* GaSb (space group F-43m), Ge_Sb substitutional defect at a 30° Shockley partial with Sb core, Burgers vector 1/6⟨112⟩, line along ⟨110⟩, glide plane (111), core structure: glide set, with its core atoms paired along the line, one defect per 17.3 Å of line: dielectric-dependent r²SCAN hybrid on r²SCAN geometries (remark: the same calculation in r2SCAN missed its lab check in Si; includes the potential of a charged line, which depends on the cell; an electronic state is unsure) E$_{b}$ to the dislocation (q = -1, E$_{b}$ > 0 attractive) 0.27 eV
* AlN (space group P6$_{3}$mc), interstitial O at the core of the pure screw threading dislocation with b = [0001], Burgers vector b = [0001], ξ ∥ [0001], most stable core structure found, defect spacing of 10.0 Å along the dislocation line: DFT (r2SCAN) (remark: this method missed its lab check in Si) E$_{b}$ to the dislocation (q = 0, E$_{b}$ > 0 attractive) 6.24 eV, E$_{b}$ to the dislocation (q = +2, E$_{b}$ > 0 attractive) 6.62 eV, E$_{b}$ to the dislocation (q = +1, E$_{b}$ > 0 attractive) 6.71 eV, E$_{b}$ to the dislocation (q = -1, E$_{b}$ > 0 attractive) 6.36 eV, E$_{b}$ to the dislocation (q = -2, E$_{b}$ > 0 attractive) 5.86 eV
* Si (space group Fd-3m), Tl on Si's site at the Lomer edge dislocation, Burgers vector 1/2⟨110⟩, line along ⟨110⟩, glide plane (001), core structure: 5/7 ring, one defect per 15.4 Å of line: DFT (r2SCAN) (remark: this method missed its lab check; the crystal between the cell's cores is strongly sheared) dislocation binding energy for a Fermi level 0.21 eV above the valence band maximum, positive if attractive 1.56 eV, dislocation binding energy for a Fermi level 0.54 eV above the valence band maximum, positive if attractive 1.56 eV
* SiC (space group P6$_{3}$mc), nitrogen interstitial at the 90-degree Si-core basal-plane Shockley partial, 4H polytype, Burgers vector 1/3⟨1-100⟩, line along ⟨11-20⟩, glide plane (0001), core structure: glide set, with the single-period reconstruction, one defect per 12.3 Å of line: HSE06 on r²SCAN geometries (remark: the same calculation in r2SCAN missed its lab check in Si) E$_{b}$ to the dislocation (q = 0, E$_{b}$ > 0 attractive) 3.65 eV, E$_{b}$ to the dislocation (q = +1, E$_{b}$ > 0 attractive) 4.13 eV, E$_{b}$ to the dislocation (q = -1, E$_{b}$ > 0 attractive) 3.73 eV
* AlSb (space group F-43m), Au on Al's site at the Sb core of the 90° Shockley partial, Burgers vector 1/6⟨112⟩, line along ⟨110⟩, glide plane (111), core structure: glide set, with the double-period reconstruction, one defect per 17.5 Å of line: dielectric-dependent r²SCAN hybrid on r²SCAN geometries (remark: the same calculation in r2SCAN missed its lab check in Si; includes the potential of a charged line, which depends on the cell) E$_{b}$ to the dislocation (q = -2, E$_{b}$ > 0 attractive) 1.24 eV
* Nb (space group Im-3m), sulfur interstitial at an edge dislocation with Burgers vector b = 1/2⟨111⟩, 1/2⟨111⟩(110) slip system, dislocation line along ⟨112⟩, one defect every 8.0 Å along the dislocation: r²SCAN on PBEsol geometries (remark: this method missed its lab check in other metals) defect–dislocation binding energy, positive for attraction 1.16 eV
* GaAs (space group F-43m), As-site Ge at the 90° Ga-core Shockley partial, Burgers vector 1/6⟨112⟩, line along ⟨110⟩, glide plane (111), core structure: glide set, with the double-period reconstruction, one defect per 16.0 Å of line: HSE06 on r²SCAN geometries (remark: the same calculation in r2SCAN missed its lab check in Si; includes the potential of a charged line, which depends on the cell) dislocation binding energy for a Fermi level 0.45 eV above the valence band maximum, positive if attractive 0.73 eV, dislocation binding energy for a Fermi level 1.19 eV above the valence band maximum, positive if attractive 0.10 eV
* InP (space group F-43m), V_P at the In core of the perfect 60° dislocation, Burgers vector 1/2⟨110⟩, line along ⟨110⟩, glide plane (111), core structure: glide set, with a 5/7 ring and a single period, one defect per 16.7 Å of line: HSE06 on r²SCAN geometries (remark: the same calculation in r2SCAN missed its lab check in Si; includes the potential of a charged line, which depends on the cell) dislocation binding energy for a Fermi level 0.24 eV above the valence band maximum, positive if attractive 0.93 eV, dislocation binding energy for a Fermi level 1.2 eV above the valence band maximum, positive if attractive 1.78 eV
* Ge (space group Fd-3m), interstitial Pd at the perfect screw dislocation, Burgers vector 1/2⟨110⟩, line along ⟨110⟩, core structure: glide set, reconstructed with a double period, one defect per 16.1 Å of line: DFT (r2SCAN) (remark: this method missed its lab check in Si) dislocation binding energy for a Fermi level 0.05 eV above the valence band maximum, positive if attractive 1.19 eV, dislocation binding energy for a Fermi level 0.15 eV above the valence band maximum, positive if attractive 1.19 eV
* BAs (space group F-43m), interstitial Li at the core of the 90° Shockley partial dislocation with As core atoms, Burgers vector 1/6⟨112⟩, line along ⟨110⟩, glide plane (111), core structure: glide set, with the double-period reconstruction, one defect per 13.5 Å of line: dielectric-dependent r²SCAN hybrid on r²SCAN geometries (remark: the same calculation in r2SCAN missed its lab check in Si; includes the potential of a charged line, which depends on the cell; an electronic state is unsure) E$_{b}$ to the dislocation, attraction positive, E$_{F}$ − E$_{VBM}$ = 46% of E$_{g}$, q = -2 at the core and +1 in the bulk 1.32 eV
* GaP (space group F-43m), Ni on Ga's site at the P core of the perfect 60° dislocation, Burgers vector 1/2⟨110⟩, line along ⟨110⟩, glide plane (111), core structure: glide set, with a 5/7 ring and a single period, one defect per 15.4 Å of line: dielectric-dependent r²SCAN hybrid on r²SCAN geometries (remark: the same calculation in r2SCAN missed its lab check in Si; includes the potential of a charged line, which depends on the cell) binding energy to the dislocation (positive = attractive) for a mid-gap Fermi level, charge state +1 at the core and -1 in the bulk 0.40 eV
* Co (space group P6$_{3}$/mmc), substitutional P solute on the Co site at the core of a basal-slip ⟨a⟩ edge dislocation, b = 1/3⟨11-20⟩, line direction ⟨1-100⟩, slip plane (0001), one defect per 8.7 Å of dislocation line: r²SCAN on RPBE geometries (remark: this method missed its lab check in other metals; this method wrongly puts fcc cobalt below hcp) defect–dislocation binding energy, positive for attraction 0.16 eV
* Ta (space group Im-3m), C occupying an interstitial site at a ⟨100⟩ dislocation of edge character, b = ⟨100⟩, line direction ⟨011⟩, slip plane (011), defect spacing of 9.3 Å along the line: RPBE on PBEsol geometries (remark: the same calculation in r2SCAN missed its lab check) defect–dislocation binding energy, positive for attraction 0.81 eV
* ZnO (space group P63mc), O vacancy at the threading mixed (a+c) dislocation, Burgers vector 1/3⟨11-23⟩, line along [0001], glide plane (1-100), lowest core structure found, one defect per 10.4 Å of line: dielectric-dependent r²SCAN hybrid on r²SCAN geometries (remark: the same calculation in r2SCAN missed its lab check in Si; may not be converged with the cell's size) E$_{b}$ to the dislocation (q = +2, E$_{b}$ > 0 attractive) 1.96 eV
* CdTe (space group F-43m), Na on Cd's site at the Te core of the Frank partial of interstitial type, b = 1/3⟨111⟩, line direction ⟨110⟩, stacking fault on (111), lowest-energy core structure found, one defect per 18.5 Å of dislocation line: HSE06 on r²SCAN geometries (remark: the same calculation in r2SCAN missed its lab check in Si; includes the potential of a charged line, which depends on the cell) E$_{b}$ to the dislocation (q = -1, E$_{b}$ > 0 attractive) 0.57 eV
* Au (space group Fm-3m), He interstitial at the 60° 1/2⟨110⟩ dislocation, 1/2⟨110⟩(111) slip system, dislocation line along ⟨110⟩, one defect every 8.7 Å along the dislocation: DFT-PBEsol (remark: the same calculation in r2SCAN missed its lab check in other metals) defect–dislocation binding energy, positive for attraction 1.11 eV